Computed values

At the r²SCAN on r²SCAN+rVV10 geometries level, a freestanding (111)-oriented ZrO2 thin film 8 cation layers thick, cut from the ferroelectric orthorhombic Pca2_1 phase (polar axis c, in-plane lattice relaxed, with areas as cut, bare) (remark: not checked against measurements; includes the effect of the field from its faces' net charge) shows an excess energy per surface area (mean of both faces, relative to the crystal) of 1.429 J/m² and an energy relative to the bulk monoclinic (P21/c) phase of 305.1 meV per cation.
At the LDA on r²SCAN+rVV10 geometries level, a freestanding (100)-oriented HfO2 thin film 4 cation layers thick, cut from the ferroelectric orthorhombic Pca2_1 phase (polar axis c, in-plane lattice relaxed, with areas as cut, bare) (remark: not checked against measurements; the film left that phase as it relaxed, and what it became depends on the search) shows an excess energy per surface area (mean of both faces, relative to the crystal) of 1.330 J/m², an energy relative to the bulk monoclinic (P21/c) phase of 573.0 meV per cation and a magnitude of the difference between its faces' vacuum levels of 0.00 eV.